[B3LYP-D4/C-PCM with 12 explicit outer waters] [Ga(C2H4NO2)(H2O)4]²⁺ complex in water, octahedral, singlet, ligand bound by 1 O on N and 1 carbonyl O, protonated at amide N; ligand, in any protonation state: acetohydroxamate: mean bond length from Ga to the ligand's O on N = 2.002 Å, mean bond length from Ga to the ligand's carbonyl O = 2.014 Å, average Ga–OH₂ bond length = 1.993 Å, H-bond count with outer waters (solute as donor) = 8, number of hydrogen bonds donated to the solute by outer-shell water molecules = 4